DFT results

When Imm2 Cu2GeTe3(101) on R-3m Bi2Te2S(0001) is calculated with r2SCAN+rVV10 (remark: this method failed a lab check: work of separation), the interfacial work of separation is 0.31 J m-2. When a-ZrO2 with a largely disordered La3Cd metal gate is calculated with r2SCAN with HSE06 band edges (remark: a learned potential made the glass; doubtful), the p-type Schottky barrier is 4.341 eV. When Sn(100) on SrO-ended SrTiO3(001) (cubic perovskite structure) is calculated with r2SCAN+rVV10 with HSE06 band edges, the n-type Schottky barrier is 0.68 eV. When erbium monosulfide in contact with 6H-SiC (0001) is calculated with r²SCAN, the interfacial energy σ is 1.65 J m-2. We ran r²SCAN on Zr2Rh in contact with c-BN (001) and found that its interfacial energy σ is 1.63 J m-2. We ran HSE06 + spin-orbit coupling on an In0.3125Al0.6875Sb/Al0.125Ga0.875Sb heterostructure, pseudomorphic on InAs(001) and found that its Ec(Al0.125Ga0.875Sb) - Ec(In0.3125Al0.6875Sb) is -0.314 eV, its Ev(In0.3125Al0.6875Sb) - Ev(Al0.125Ga0.875Sb) is -0.137 eV, its theoretical bandgap of In0.3125Al0.6875Sb is 1.184 eV and its theoretical bandgap of Al0.125Ga0.875Sb is 0.733 eV. When a-Al2O3 with a largely disordered CaCr metal gate is calculated with r²SCAN (remark: a learned potential made the glass; this method failed its lab check), the EWF is 3.192 eV. We ran r²SCAN on the Si0.5Ge0.5/Si(110) heterostructure with an interfacial Ge or Si atom replaced by Mg (sheet concentration of 1.19×10¹⁴ atoms/cm²) (remark: another sort of site lies lower; the alloy is an ordered stand-in) and found that its energy on the Si site in the first atomic layer of Si0.5Ge0.5 relative to the main interface site is 0.18 eV, its dopant energy on the Si lattice site in the second Si0.5Ge0.5 atomic layer from the interface, relative to the primary interface site is 0.00 eV, its dopant energy on the Ge lattice site in the second Si0.5Ge0.5 atomic layer from the interface, relative to the primary interface site is 0.02 eV, its relative energy (Ge site in bulk-like Si0.5Ge0.5 vs. main interface site) is -0.03 eV and its relative energy (Si site in bulk-like Si0.5Ge0.5 vs. main interface site) is -0.02 eV. We ran a dielectric-dependent hybrid + spin-orbit coupling on a lanthanum indate/lead metastannate heterostructure, pseudomorphic on LaInO3(001) (remark: this method failed a lab check: barrier for electrons) and found that its Ec(PbSnO3) - Ec(LaInO3) is -1.328 eV. When a GaAs0.1875P0.8125/In0.125Ga0.875P heterostructure, pseudomorphic on GaP(001) is calculated with HSE06 + spin-orbit coupling, the Ec(In0.125Ga0.875P) - Ec(GaAs0.1875P0.8125) is -0.019 eV, the Ev(GaAs0.1875P0.8125) - Ev(In0.125Ga0.875P) is 0.083 eV, the theoretical bandgap of GaAs0.1875P0.8125 is 2.042 eV and the theoretical bandgap of In0.125Ga0.875P is 2.106 eV. When largely disordered Ti3Sc on amorphous HfO2 with 2 O/nm² between them is calculated with r²SCAN (remark: a learned potential made the glass; this method failed its lab check), the EWF is 3.630 eV. When CuZn (110) bonded to vanadium monoboride (111) is calculated with r2SCAN+rVV10, the interfacial work of separation is 3.51 J m-2, the effective work of adhesion min(W_sep, 2γ_metal) is 3.23 J m-2, the Young contact angle θY is 0 deg and the film–substrate separation is 1.76 Å. We ran r²SCAN on H as an interstitial at the interface of NiGe(101) on Ge(111) (1.79×10¹⁴ per cm²) (remark: the Fermi level reaches a band edge; an idealized interface; this method failed its lab check) and found that its electron Schottky barrier height is 0.36 eV and its SBH for holes is 0.00 eV. When monolayer titanium nitride bromide stacked on monolayer gallium telluride is calculated with r2SCAN+rVV10 with HSE06 band edges (remark: unreliable, as it has next to no gap; this method failed a lab check: barrier for holes), the Ev(GaTe) - Ev(TiNBr) is 1.106 eV. When an indium phosphide/In0.4375Al0.5625As0.875P0.125 heterostructure, pseudomorphic on InP(001) is calculated with HSE06 + spin-orbit coupling, the Ec(In0.4375Al0.5625As0.875P0.125) - Ec(InP) is 0.351 eV, the Ev(InP) - Ev(In0.4375Al0.5625As0.875P0.125) is -0.140 eV, the theoretical bandgap of InP is 1.384 eV and the theoretical bandgap of In0.4375Al0.5625As0.875P0.125 is 1.596 eV. When crystalline Nb3Be on amorphous ZrO2 with 7 O/nm² between them is calculated with r2SCAN with HSE06 band edges (remark: a learned potential made the glass; doubtful), the p-type Schottky barrier is 4.006 eV. When platinum dialuminide in contact with aluminum nitride (0001) is calculated with r2SCAN with HSE06 band edges (remark: this method failed its lab check), the n-type Schottky barrier is 2.93 eV and the p-type Schottky barrier is 2.68 eV. When Sb in place of Si at the interface of ZrSi(001) on Si(111) (1.95×10¹⁴ per cm²) is calculated with r²SCAN (remark: the Fermi level reaches a band edge; an idealized interface; this method failed its lab check), the electron Schottky barrier height is 0.01 eV and the SBH for holes is 0.77 eV. When the HfRu (111) [Pm-3m]/iron borate (0001) [R-3c] contact is calculated with r2SCAN+rVV10 with HSE06 band edges (remark: this method failed a lab check: a barrier's change between two metals on one substrate), the n-type Schottky barrier is 1.00 eV and the p-type Schottky barrier is 2.73 eV. When I4/mcm W5Si3(110) on P3121 GaPO4(10-12) is calculated with r2SCAN+rVV10 (remark: this method failed a lab check: work of separation), the interfacial work of separation is 2.21 J m-2. When Ru2Si in contact with silicon (110), with Pd segregation is calculated with r2SCAN with HSE06 band edges (remark: this method failed its lab check), the n-type Schottky barrier is 0.64 eV and the p-type Schottky barrier is 0.48 eV. When V3Tl on amorphous ZrO2 is calculated with r2SCAN with HSE06 band edges (remark: a learned potential made the glass; doubtful), the p-type Schottky barrier is 3.779 eV. We ran r2SCAN+rVV10 with HSE06 band edges on a boron phosphide (110) [F-43m]/sodium azide (01-12) [R-3m] junction and found that its Ev(BP) - Ev(NaN3) is 2.17 eV and its Ec(BP) - Ec(NaN3) is -1.11 eV. We ran r2SCAN+rVV10 on a strontium titanate (100) [Pm-3m]/bismuth oxychloride (001) [P4/nmm] junction and found that its interfacial work of separation is 0.56 J m-2, its shortest film–substrate distance is 2.69 Å and its interfacial dipole energy is 0.76 eV.